Simulation summary

compound; space group; system; theory; remark; result; measured
K2ZnCoH6; P-3m1; -; PBEsol; -; frequency of the lowest Γ-point optical mode (negative values denote imaginary frequencies) 89.62 1/cm; -
NaClF6; R-3m; -; SevenNet-0 (machine-learned potential); -; frequency of the lowest Γ-point optical mode (negative values denote imaginary frequencies) -92.20 1/cm; -
C12H10I2ZnN2O4; P-1; -; rVV10; doubtful: the cell isn't fully relaxed; frequency of the lowest Γ-point optical mode (negative values denote imaginary frequencies) 28.23 1/cm; -
willemite-II Si3N4; -; +1.5% biaxial strain in the (001) plane; PBEsol; -; "frequency of the lowest Γ-point optical mode (negative values denote imaginary frequencies) 268.0 1/cm; average ε∞ 4.769; directionally averaged long-wavelength refractive index 2.184; refractive index difference ne − no -0.012"; "unstrained Si3N4 (amorphous, noncrystalline): refractive index = 2.066 (at 413.3 nm); unstrained Si3N4 (phase not stated): electronic permittivity = 4"
C10H4Br4N2; Cc; at 6 GPa; rVV10; doubtful: the cell isn't fully relaxed; frequency of the lowest Γ-point optical mode (negative values denote imaginary frequencies) 50.91 1/cm; -
HfZr5Se6; P-62m; -; HSE06; -; frequency of the lowest Γ-point optical mode (negative values denote imaginary frequencies) -35.97 1/cm; -
AuAg2Se2; C2/m; -; PET-OMat-S (machine-learned potential); doubtful: it relaxed to a cell whose proportions differ from the given one's by over 8%; frequency of the lowest Γ-point optical mode (negative values denote imaginary frequencies) 19.89 1/cm; -
La3IrCuNiAl3; P-62m; -; PET-OMat-S (machine-learned potential); -; frequency of the lowest Γ-point optical mode (negative values denote imaginary frequencies) 63.39 1/cm; -
CoPtIr2Si4; Pm; -; MACE-MPA-0 (machine-learned potential); -; frequency of the lowest Γ-point optical mode (negative values denote imaginary frequencies) 72.48 1/cm; -
InNbCN; P-6m2; -; PET-MAD-S 1.6 (machine-learned potential); -; frequency of the lowest Γ-point optical mode (negative values denote imaginary frequencies) 84.14 1/cm; -
TaPdAg; I4mm; -; PBEsol; -; frequency of the lowest Γ-point optical mode (negative values denote imaginary frequencies) 120.7 1/cm; -
As2SSe2; R-3m; -; PET-OMat-S+D3(BJ) (machine-learned potential); -; frequency of the lowest Γ-point optical mode (negative values denote imaginary frequencies) 60.05 1/cm; -
Sc3Y4BN8; P3m1; -; PET-OMAD-S (machine-learned potential); -; frequency of the lowest Γ-point optical mode (negative values denote imaginary frequencies) -375.2 1/cm; -
ordered Cs0.75Na0.25NbO3; Im-3m; -; SevenNet-0 (machine-learned potential); -; frequency of the lowest Γ-point optical mode (negative values denote imaginary frequencies) -294.6 1/cm; -
BaSr2GaO4F; I4/mcm; -; SevenNet-l3i5+D3(BJ) (machine-learned potential); -; frequency of the lowest Γ-point optical mode (negative values denote imaginary frequencies) 78.49 1/cm; -
Pb3LaSe4; Cmmm; -; MACE-MPA-0 (machine-learned potential); doubtful: it relaxed to a cell whose proportions differ from the given one's by over 8%; frequency of the lowest Γ-point optical mode (negative values denote imaginary frequencies) 12.21 1/cm; -
CrMn8; I4/mmm; -; PET-OMat-S (machine-learned potential); -; frequency of the lowest Γ-point optical mode (negative values denote imaginary frequencies) 135.0 1/cm; -
BaGe2O5; C2/m; -; PET-OMat-S (machine-learned potential); -; frequency of the lowest Γ-point optical mode (negative values denote imaginary frequencies) 51.79 1/cm; -
Zn2MnO3; P-3m1; -; rigid-ion Morse (force field); -; frequency of the lowest Γ-point optical mode (negative values denote imaginary frequencies) 127.2 1/cm; -
Pd2AgSn; P4/mmm; -; PBEsol; -; frequency of the lowest Γ-point optical mode (negative values denote imaginary frequencies) 74.72 1/cm; -
Ag3BrI2; Imm2; -; PET-OMat-S (machine-learned potential); -; frequency of the lowest Γ-point optical mode (negative values denote imaginary frequencies) 22.98 1/cm; -
CaPdMg6; P4/mmm; -; PET-OMAD-S (machine-learned potential); -; frequency of the lowest Γ-point optical mode (negative values denote imaginary frequencies) 52.43 1/cm; -
Np2Pt2Tl; P4/mbm; -; MACE-MPA-0 (machine-learned potential); not the ground state; frequency of the lowest Γ-point optical mode (negative values denote imaginary frequencies) 42.91 1/cm; -
Hg3SnSeTe3; R3m; -; PBEsol; -; frequency of the lowest Γ-point optical mode (negative values denote imaginary frequencies) 17.02 1/cm; -
Nb3Pt4; I4/mmm; -; PET-OMAD-S (machine-learned potential); -; frequency of the lowest Γ-point optical mode (negative values denote imaginary frequencies) 65.46 1/cm; -
Mn3FeCo4; P4/mmm; -; rVV10; -; frequency of the lowest Γ-point optical mode (negative values denote imaginary frequencies) 110.0 1/cm; -
W2PtAl3; R-3m; -; HSE06; -; frequency of the lowest Γ-point optical mode (negative values denote imaginary frequencies) 97.23 1/cm; -
KPtH3; P6_3/mmc; -; HISS; -; frequency of the lowest Γ-point optical mode (negative values denote imaginary frequencies) -937.7 1/cm; -
B2NSb; -; sheet, +1.5% biaxial strain in its plane; r2SCAN; -; frequency of the lowest Γ-point optical mode (negative values denote imaginary frequencies) 135.8 1/cm; -
Li3PdGa2Al3; P-62m; -; PBEsol; -; frequency of the lowest Γ-point optical mode (negative values denote imaginary frequencies) 69.26 1/cm; -
ScInTe2; R-3m; -; PBEsol; -; frequency of the lowest Γ-point optical mode (negative values denote imaginary frequencies) 59.98 1/cm; -
GaAl2PAs2; Imm2; -1% biaxial strain in the (100) plane; PBEsol; -; "frequency of the lowest Γ-point optical mode (negative values denote imaginary frequencies) 89.12 1/cm; average ε∞ 10.03; directionally averaged long-wavelength refractive index 3.167"; -